- GeIrTi in P$\bar{6}$m2, (11$\bar{2}$0) slab, 4.2 Å slab: v2-sregTM E$_{vac}$ − E$_F$ 4.55 eV
- Nb$_2$NiPt in C2/m: DFT (PBEsol) (remark: doubtful: the cell and its end members may not have kept one structure) energy relative to the composition-weighted average of NbPt and NbNi in their Pmma forms 17.80 meV atom⁻¹
- Mg4SnSiO8 in P3m1, neutral Sn interstitial, 42-atom cell, from the pure elements: AM05 (remark: doubtful: it includes the strain energy of another functional's geometry) defect formation energy 3.29 eV
- Au4Cu2LiZn2 in C2/m: DFT (r2SCAN) formation energy -0.22 eV atom⁻¹
- BaSiZn in P6$_3$/mmc, (11$\bar{2}$0) slab, 4.3 Å slab: hybrid DFT (HSE06) IP 2.90 eV
- C$_8$Ta$_5$Ti$_3$ in C2/m, neutral V$_{C}$ (site 2 of 3), 32-atom supercell: DFT (r2SCAN) avg. 1NN radial relaxation around the defect (+ outward, − inward) 0.092 Å, maximum change in position of a host atom 0.118 Å
- Cl$_4$HNa$_5$ in I4/mmm, neutral V$_{Na}$ (next to 2 Cl and 4 H), 30-atom supercell: PBEsol+D3(BJ) calculated largest spacing between adjacent energy levels near the Fermi level 2.606 eV, calculated E$_{gap}$ (HOMO-LUMO) 0.948 eV
- CoRh$_2$Se$_6$, slab cut parallel to the (100) plane, approximately 9 Å thick, indexed in the ordered unit cell, with Te on the outermost Se sites: hybrid DFT (HSE06) (remark: doubtful: the average over energy may be far from the value at the Fermi level itself, and can even change the other way) density of states N(E) averaged over approximately E$_F$ ± 0.2 eV 0.580 states/eV per atom
- Au$_2$CsRb in Amm2, (010) slab, 12.3 Å slab: N12 (remark: doubtful: it includes the strain energy of another functional's geometry) surface energy 0.27 J/m2
- Bi$_2$Se$_3$ in R$\bar{3}$c, neutral Bi$_{Se}$, 30-atom supercell: MS0 calculated largest spacing between adjacent energy levels near the Fermi level 0.552 eV, calculated E$_{gap}$ (HOMO-LUMO) 0.000 eV; vs measured: undoped Bi2Se3 (tetradymite, R-3m): band gap 0.27 eV (298 K)
- Al$_3$CoIrRh in P4mm: BLYP density of states N(E) averaged over approximately E$_F$ ± 0.4 eV 0.301 states/eV per atom, spin polarization near the Fermi level 8.53 %, maximum spin magnetic moment on a single atom 0.320 μB
- Ba$_2$HgPSb in P$\bar{1}$, neutral O$_{i}$, 30-atom supercell: DFT (r2SCAN) calculated largest spacing between adjacent energy levels near the Fermi level 0.534 eV, calculated E$_{gap}$ (HOMO-LUMO) 0.534 eV
- Hf$_2$N$_3$Ti$_2$ in P$\bar{1}$: MS-PBEl density of states N(E) averaged over approximately E$_F$ ± 0.4 eV 0.416 states/eV per atom
- AlCdPTi$_6$ in P$\bar{6}$2c: DFT (r2SCAN) density of states N(E) averaged over approximately E$_F$ ± 0.4 eV 1.014 states/eV per atom, energy relative to the composition-weighted average of Ti$_6$Cd$_2$P and Ti$_6$Al$_2$P in their P$\bar{6}$2m forms 13.13 meV atom⁻¹
- GaAl2AsSb2 in I-4m2: TASK reciprocal of the direction-averaged inverse hole effective mass 0.200 mₑ
- C$_4$HfW$_2$Zr in C2/m: MS-PBEl density of states N(E) averaged over approximately E$_F$ ± 0.4 eV 0.278 states/eV per atom
- Ti3Ru4Al in Pmmm: DFT (PBEsol) density of states N(E) averaged over approximately E$_F$ ± 0.4 eV 0.414 states/eV per atom
- As$_4$Ga$_8$N$_3$Sb in P3m1, Si$_{As}$ (site 2 of 4), 8.33% Si-doped: DFT (PBEsol) density of states N(E) averaged over approximately E$_F$ ± 0.4 eV 0.138 states/eV per atom
- GeRu$_6$Si$_5$ in Pmmm: hybrid DFT (HSE06) density of states N(E) averaged over approximately E$_F$ ± 0.4 eV 0.116 states/eV per atom
- Ca2Ir2LaYZn2 in C2: DFT (PBEsol) density of states N(E) averaged over approximately E$_F$ ± 0.4 eV 0.633 states/eV per atom, energy relative to the composition-weighted average of CaLaIrZn and CaYIrZn in their Amm2 forms -0.293 meV atom⁻¹
- La$_8$PdSn$_2$ in C2/m, (001) slab, 19.3 Å slab: DFT (PBEsol) surface energy 0.93 J/m2
- Sn5Se5S in C2/m: WC calculated energy band gap 0.00 eV
- CCoLa$_2$Mg in P4/mmm: AM05 density of states N(E) averaged over approximately E$_F$ ± 0.4 eV 0.699 states/eV per atom
- HfRhCuAl in F-43m, (110) surface, 4.4 Å film: DFT (PBEsol) E$_{vac}$ − E$_F$ 4.06 eV
- C$_3$HfNb$_2$W in R3m, Zr$_{Nb}$ (3-fold site), sublattice concentration 1/14: DFT (PBEsol) ΔE$_{sub}$ 0.03 eV
- BIr in Pnma, (001) slab, 8.1 Å slab: DFT (PBEsol) average nearest-neighbor distance ⟨d$_{NN}$⟩ 2.085 Å, separation of the film's two opposite outermost atomic planes 5.977 Å, shortest nearest-neighbor distance 2.080 Å
- GaMnV in I4mm, neutral v$_{V}$, 27-atom supercell: DFT (r2SCAN) avg. 1NN radial relaxation around the defect (+ outward, − inward) -0.021 Å, maximum change in position of a host atom 0.151 Å
- Be$_4$HfZr in C2/m: RPA@r2SCAN energy relative to the composition-weighted average of Be$_2$Hf and Be$_2$Zr in their P6/mmm forms 0.369 meV atom⁻¹
- CdS$_2$Zn in Pmc2$_1$, (010) slab, 13.8 Å slab: DFT (PBEsol) surface energy 0.44 J/m2
- Sc2SbTe in R-3m, (11-20) surface, 8.2 Å film: DFT (LDA) (remark: doubtful: it includes the strain energy of another functional's geometry) surface energy 1.06 J/m2
- C$_5$Hf$_2$Nb$_2$V in R$\bar{3}$m, neutral v$_{Hf}$, 40-atom supercell: DFT (r2SCAN) avg. 1NN radial relaxation around the defect (+ outward, − inward) 0.080 Å, maximum change in position of a host atom 0.169 Å
- CoPS in P2$_1$/c, (100) slab, 10.7 Å slab: DFT (r2SCAN) IP 5.29 eV